Computed values

- two-atom system of uncharged N and Sb in free space, pair energy minus the sum of the isolated-atom energies, lowest state found: scalar-relativistic MP2 (remark: not checked against measurements) interatomic potential at 0.45 Å 1017.0 eV, interatomic potential at 0.5 Å 754.9 eV, interatomic potential at 0.6 Å 426.3 eV, interatomic potential at 0.7 Å 251.8 eV, interatomic potential at 0.8 Å 155.3 eV, interatomic potential at 0.9 Å 99.12 eV
- Au3Zn (space group Cmce), r2SCAN structure, axes c < b < a: LAK Fermi velocity averaged over the Fermi surface 10.1 ×10⁵ m/s
- gaseous Te(NH2), name: amidotellurium: r2SCAN-D4//ωB97X-D3(BJ) (remark: not checked against measurements; a ground state's spin is unsure) ionization energy (adiabatic) 8.07 eV
- rutile TiO2 supercell (8 formula units) with 1 W substituting for Ti and 2 N for O, space group Cm, lowest-energy configuration sampled, fully relaxed at zero pressure, a ≤ b in the parent rutile frame: LDA (remark: the same calculation in r2SCAN+rVV10 missed its lab check; the cell is polar, so this may be a frozen ferroelectric's response; undoped rutile TiO2 comes out much too soft) wavenumber of the soft transverse optical phonon polarised along a 48 cm^-1, polar soft-mode frequency ωSM along b 48 cm^-1, soft phonon frequency for polarization along c 43 cm^-1, soft-mode fraction of the ionic dielectric constant along a 0.33, soft-mode share of the b-axis lattice permittivity 0.33, fraction of the c-axis ionic permittivity due to the soft mode 0.16
- gas-phase reaction SnCl2(NCMe) → SnCl2 + MeCN, NCMe: acetonitrile: PBE0-D3(BJ) length of the Sn-N bond to the dissociating ligand before dissociation 2.507 Å, total Wiberg-Mayer bond order to the leaving ligand 0.27, relaxed force constant of the dissociating bond 28 N/m, net Bader charge on the leaving group in the reactant 0.05 e, electronic dissociation energy to frozen fragments 67 kJ mol⁻¹
- Co(CO)3(NO) adsorbate on a hydroxylated α-Al2O3(0001) surface with a bridging OH coverage of 15.3 per nm², undissociated, 0.73 molecules/nm²: r2SCAN+rVV10 sum of the net atomic Bader charges over the adsorbate 0.01 e, ΔE_vac on adsorption 0.03 eV
- isolated W atom on TiN(111) capped with a complete layer of O on the lattice sites of the next N layer: r2SCAN+rVV10 (remark: an idealized termination) adatom–O bond length (shortest) at the most stable site 1.94 Å, height h at the preferred adsorption site, above the top atom of the clean surface 0.89 Å, Bader charge at the lowest-energy site 1.32 e, Hirshfeld spin moment (absolute value) of the adsorbed atom at its global-minimum adsorption site 0.00 μB
- gas-phase dissociative ionization e⁻ + CoCp(N2) → Co(N2)⁺ + Cp + 2 e⁻: PBE0-D3(BJ)//ωB97X-D3(BJ) (remark: not checked against measurements) Eth (thermochemical, 0 K) 10.42 eV
- Mo(HF)(NH)F2 bound to the (001) face of β-Mo2N terminated by both molybdenum and nitrogen: rev-vdW-DF2 (remark: some starts fell apart, so it may be short-lived) d(Mo–N) in the adsorbate 2.00 Å, d(N–H) in the adsorbate 1.03 Å
- dissociative attachment of an electron to an isolated Sr(C3H5) molecule to give the allyl anion and atomic strontium: PBE0-D3(BJ)//ωB97X-D3(BJ) (remark: not checked against measurements) Eth (thermochemical, 0 K) 1.23 eV
- the reaction RhCl(PF3)2* + Zn* → Rh(PF3)2* + ZnCl* on Rh(111): RPBE//rev-vdW-DF2 (remark: this method puts whole depositions too far uphill) ΔrE for separately adsorbed species -0.56 eV
- 2H-Se2W (space group P63/mmc), (Cl_Se + H_i) complex, 2H polytype, at the measured lattice, charge 0, atom: Se with 3 W at 2.50 to 2.54 Å, 3.8 Å from the defect: HSE06 ΔSCF on r2SCAN geometries (remark: such values missed their lab check, which had only other elements) Se 3d XPS chemical shift relative to the defect-free host -0.12 eV
- the aqueous cleavage of the Hf-O bond of Hf(OH)3-OHf(OH)3 (a cluster model of HfO2) by water (helped by NH3), 3 further explicit waters, etchant at 1 mol/L, hydrolysis: PBE0-D3(BJ)/SMD//B3LYP-D4 (remark: this method missed its lab check; the change with temperature is unreliable; the metal has fewer neighbors than in many solids, so may react far more easily than its film; the metal may hold too few waters; ωB97M-V's barriers on metals are below measured ones; forms with a further bridge, which can be much lower, were left out) decadic logarithm of the Eyring–Polanyi rate per bond in s⁻¹ at 80 °C with etchant at 1 mol dm⁻³ 5.0
- gas-phase oxidative addition WCp2 + H2O → WHCp2(OH): transition-state theory with Eckart tunneling on r2SCAN-D4//ωB97X-D3(BJ) (remark: the same calculation in ωB97M-V missed its lab check on rates; needs a change of spin, so may be far slower; may be far slower at low pressure; strong spin-orbit coupling is left out) log10(k∞/cm³ molecule⁻¹ s⁻¹) at 100 °C on the singlet surface -15.7, log10(k∞/cm³ molecule⁻¹ s⁻¹) at 200 °C on the singlet surface -15.4, log10(k∞/cm³ molecule⁻¹ s⁻¹) at 300 °C on the singlet surface -15.1, log10(k∞/cm³ molecule⁻¹ s⁻¹) at 400 °C on the singlet surface -14.9
- first intermediate in the aqueous cleavage of the Si-O bond of Si(OSiH3)2F-OSiH3 (a cluster model of SiO2) by water (helped by H3PO4), 3 further explicit waters, etchant at 1 mol/L, associative path; at this point: adduct: ωB97M-V/SMD//B3LYP-D4 Wiberg bond order between the central Si and the leaving O 0.66, q_IAO(central Si) 1.91 e, partial charge on the leaving oxygen from intrinsic atomic orbital analysis -1.00 e
- O at an interstitial site in amorphous In-Ga-Zn oxide (In:Ga:Zn = 2:3:1 at. ratio), at a site where it rests at charge 0 as a peroxide ion, with O bonded to Ga at 2.11 Å, In at 2.20 Å, In at 2.54 Å, and O bonded to Ga at 2.16 Å, In at 2.17 Å, In at 2.48 Å, Fermi level at the conduction band minimum, against ½O2: DD-PBE0 (remark: a learned potential made the glass; not checked against measurements, and a related check on crystals missed; one site in one model; includes a lasting rearrangement of the glass) E^f (q = -2) -2.44 eV
- Ta–O bond cleavage in TaO(OH)2-OTaO(OH)2 (a cluster model of Ta2O5) by NH3 in aqueous solution, 3 additional explicit H₂O, etchant at 1 mol L⁻¹, path starting with binding of the new group at the metal center: ωB97M-V/SMD//B3LYP-D4 (remark: this method missed its lab check; the metal has fewer neighbors than in many solids, so may react far more easily than its film; the metal may hold too few waters; ωB97M-V's barriers on metals are below measured ones; forms with a further bridge, which can be much lower, were left out) gas-phase electronic contribution to ΔG‡ at 25 °C 33.7 kJ mol⁻¹, ΔΔG‡_solv (continuum model, 25 °C) 27.6 kJ mol⁻¹, zero-point energy contribution to the Gibbs free energy of activation at 25 °C 3.4 kJ mol⁻¹, thermal enthalpy contribution to the Gibbs free energy of activation at 25 °C -3.2 kJ mol⁻¹, −TΔS‡ at 25 °C 5.9 kJ mol⁻¹
- hydroxylated m-HfO2(-111) slab with 2.3 singly coordinated and 2.3 bridge-bonded OH groups per nm² of surface, surface Hf atom (bonded to 6 O, and to O of the adsorbate; 1.8 Å below the adsorbate-free surface's top heavy atom) beside intact adsorbed CO2, θ = 0.76 nm⁻²: r2SCAN on r2SCAN+rVV10 geometries (remark: at best metastable, as a reacted form is lower) atoms-in-molecules (AIM) charge on Hf in the ground state 2.65 e, Bader atomic charge q(Hf) in the core-hole final state, hole charge counted 2.79 e
- the reaction Al(CH3)3* + MoO2F2* → Al(CH3)3F* + MoO2F* on Mo(110): optB88-vdW//rev-vdW-DF2 (remark: the same calculation in rev-vdW-DF2 missed its lab check; only an estimate, as no saddle converged; further bonds break past the saddle) Ea relative to separately adsorbed reactants 0.44 eV
- the third transition state in the aqueous cleavage of the Ti-N bond of Ti(NH2)3-NHTi(NH2)3 (a cluster model of a nitrogen-rich nitride of Ti) by HF with H3O⁺, 3 further explicit waters, etchant at 1 mol/L, its parts already together, a path on which the metal first binds the new group; at this point: Ti-N breaks: ωB97M-V/SMD//B3LYP-D4 (remark: the vibrations don't confirm a saddle) Wiberg bond order between the central Ti and the leaving N 0.04, q_IAO(central Ti) 1.40 e, partial charge on the leaving nitrogen from intrinsic atomic orbital analysis -0.91 e
- clean Ru(0001), C atom (bonded to 2 C and S, and to Ru of the surface) of intact adsorbed PhSH, θ = 0.99 nm⁻²: r2SCAN ΔSCF on r2SCAN+rVV10 geometries (remark: not checked against measurements; at best metastable, as a reacted form is lower) core-level C 1s binding-energy shift (relative to C bonded to 2 C and S in gaseous PhSH, after adding the adsorbate-free surface's work function) -1.08 eV, initial-state part of the C 1s shift (relative to C bonded to 2 C and S in gaseous PhSH, after adding the adsorbate-free surface's work function) 1.73 eV, final-state (screening) part of the C 1s shift (relative to C bonded to 2 C and S in gaseous PhSH, after adding the adsorbate-free surface's work function) -2.81 eV
- clean W(110), reaction MoCl5 → MoCl4* + Cl* at a full inhibitor layer of 1,2,4-triazole (bound by triazole → C2H3N3*; 2.7 per nm²), surface cell area 1.48 nm², p = 10 Pa: transition-state theory on rev-vdW-DF2//r2SCAN+rVV10 (remark: not checked against measurements; an unconfirmed saddle; the inhibitors move aside, over an unknown barrier; with estimated vibrations) log10 of the reverse rate constant in s⁻¹ at 400 °C 10.5, log10 of the reaction probability at 400 °C 0.0
- the gas-phase dissociative ionization e⁻ + BH2(SMe) → BH2 + SMe⁺ + 2 e⁻: CCSD(T)//ωB97X-D3(BJ) (remark: not checked against measurements) Eth (thermochemical, 0 K) 13.97 eV
- amorphous Si3N4 surface with 4.3 NH2 nm⁻² and 4.3 NH nm⁻², reaction N-H* + IMe → N* and (IMe·H)* (IMe = 1,3-dimethylimidazol-2-ylidene), surface cell area 1.16 nm², p = 10 Pa: transition-state theory on HSE06-D3(BJ)//r2SCAN+rVV10 (remark: r2SCAN+rVV10 missed its lab check on sticking probabilities; its edge-sharing tetrahedra may be unusually reactive; one patch of a glass that a learned potential made; the product can fall back, so it assumes a further step that takes 1 s; the slab has a lower form) base-10 logarithm of the per-site net rate in s⁻¹ at 150 °C, assuming no competing reactions -7.4, base-10 logarithm of the per-site net rate in s⁻¹ at 250 °C, assuming no competing reactions -8.6, base-10 logarithm of the per-site net rate in s⁻¹ at 350 °C, assuming no competing reactions -9.4, base-10 logarithm of the per-site net rate in s⁻¹ at 450 °C, assuming no competing reactions -10.0